Calculated properties

r²SCAN+rVV10 gives AlMe2Cl adsorbed on bare Ru(0001) (coverage 0.99 per nm², intact) (remark: at best metastable, as a reacted form is lower in r2SCAN+rVV10) a q_ads (Bader, net) of 0.27 e and a change in work function on adsorption (ΔΦ) of -0.74 eV.